Simulation summary

At the PBEsol on rescaled r2SCAN geometries level, an isolated 0.73 nm thick (111) slab of Mo in Im3̄m, #229 (8 atomic layers) (remark: this method missed its lab check on elements' work functions) shows a workfunction ϕ of 4.19 eV.
According to rev-vdW-DF2//r2SCAN+rVV10, O-adsorbed Ru(101̄0) (θ = 26.2 O/nm², initially adsorbate-free surface) (0.92 nm² cell) (remark: a rebuilt layer, which a real surface needn't reach; r2SCAN+rVV10 missed its lab check on level shifts; r2SCAN+rVV10's magnetism here may be an artefact) has an electronic work function of 5.79 eV and a work function shift with respect to the unmodified surface of 0.78 eV.
According to RPBE//r2SCAN+rVV10, I-adsorbed Cu(110) (θ = 5.6 I/nm², initially adsorbate-free surface) (0.72 nm² cell) (remark: r2SCAN+rVV10 missed its lab check on level shifts) has an electronic work function of 4.21 eV and a work function shift with respect to the unmodified surface of -0.09 eV.